DFT results

At the r²SCAN level, BeBr₃Ga (P2₁/c) shows a high-frequency dielectric constant ε∞ (r2SCAN) of 3.66.
At the r²SCAN level, PSeSi (P2₁) shows a high-frequency dielectric constant ε∞ (r2SCAN) of 6.85.
According to r²SCAN, CdLa₃P₃Te (R3m) has a high-frequency dielectric constant ε∞ (r2SCAN) of 11.88.
According to r²SCAN, Ba₂Ca₃N₆Si₂ (C2/m) has a high-frequency dielectric constant ε∞ (r2SCAN) of 5.15.
According to r²SCAN, ZnBeSiO4 (I-4) has a high-frequency dielectric constant ε∞ (r2SCAN) of 2.97.
At the r²SCAN level, Hg₂P₁₀Sn₅Zn₃ (Fdd2) shows a high-frequency dielectric constant ε∞ (r2SCAN) of 11.82.
At the r²SCAN level, MgZn3Te4 (P-43m) shows a high-frequency dielectric constant ε∞ (r2SCAN) of 7.02.
At the r²SCAN level, Ca₄O₅Zn (R3̄m) shows a high-frequency dielectric constant ε∞ (r2SCAN) of 3.77.
According to r²SCAN, double perovskite Ba₂MgMoO₆ has a high-frequency dielectric constant ε∞ (r2SCAN) of 4.53.
According to r²SCAN, γ-AlLiO₂ has a high-frequency dielectric constant ε∞ (r2SCAN) of 2.61.
At the r²SCAN level, As₂Ca₃CdS₂Zn (R3m) shows a high-frequency dielectric constant ε∞ (r2SCAN) of 7.31.
According to r²SCAN, SiO2 (Pm-3m) has a high-frequency dielectric constant ε∞ (r2SCAN) of 1.68. In the lab, SiO2 (amorphous) shows an electronic permittivity of 2.13 (293 K, square of refractive index).
At the r²SCAN level, Li3Cu3Zn2Al6SeS13 (P1) shows a high-frequency dielectric constant ε∞ (r2SCAN) of 5.07.
According to r²SCAN, In₂S₄Sr (Fddd) has a high-frequency dielectric constant ε∞ (r2SCAN) of 5.16.
At the r²SCAN level, BiSe2 (C2/m) shows a high-frequency dielectric constant ε∞ (r2SCAN) of 14.89.
At the r²SCAN level, Al₂N₄SiZn (Pc) shows a high-frequency dielectric constant ε∞ (r2SCAN) of 4.49.
According to r²SCAN, Ca2MgWO6 (P21/c) has a high-frequency dielectric constant ε∞ (r2SCAN) of 4.09.
According to r²SCAN, Ge₂SiSn (I4̄2d) has a high-frequency dielectric constant ε∞ (r2SCAN) of 16.19.
At the r²SCAN level, 2H-AlP shows a high-frequency dielectric constant ε∞ (r2SCAN) of 7.38. Experimentally, AlP (cubic, F-43m) has an electronic permittivity of 7.6.
At the r²SCAN level, Ba₃O₉W₂ (R3̄c) shows a high-frequency dielectric constant ε∞ (r2SCAN) of 3.91.
At the r²SCAN level, delafossite CuGaO2 (R-3m) shows a high-frequency dielectric constant ε∞ (r2SCAN) of 5.49.
According to r²SCAN, Be₂MgTe₄Zn (Pc) has a high-frequency dielectric constant ε∞ (r2SCAN) of 6.60.
According to r²SCAN, Sr2BiScO6 (P21/c) has a high-frequency dielectric constant ε∞ (r2SCAN) of 4.42.
At the r²SCAN level, AlGeS (R3̄m) shows a high-frequency dielectric constant ε∞ (r2SCAN) of 6.96.